Computed values

At the PBEsol level, AlInN$_{4}$Sc$_{2}$ (P2/m) shows an average Al-site bond length (6 nearest neighbors) of 2.159 angstrom.
According to PBEsol, AlSc4InN6 (C2/m) has an average Al-site bond length (6 nearest neighbors) of 2.138 angstrom.
According to PBEsol, ordered Al$_{0.4}$Sc$_{0.6}$N (C2/m) has an average Al-site bond length (6 nearest neighbors) of 2.126 angstrom.
At the r2SCAN level, AlNbO$_{8}$TaY (P2) shows an average Al-site bond length (6 nearest neighbors) of 1.973 angstrom.